Computed values

RbNiPF6 [P3] / PBEsol0 / computed band gap 6.00 eV
TiNi2Si [Fm-3m] / r2SCAN+rVV10 / volume 11.8 Å³ per atom
MgTi2Mo [P4/mmm] / DFT-HSE06 / density of states within about 0.2 eV of the Fermi level 0.646 states/eV per atom / mean Fermi velocity 2.793 10⁵ m/s / shear modulus (Hill average) 23.54 GPa / Young's modulus (Hill average) 65.50 GPa / elastic constant C11 233.3 GPa / elastic constant C12 74.40 GPa
C16 Zr2Ni / LAK / density of states within about 0.2 eV of the Fermi level 0.879 states/eV per atom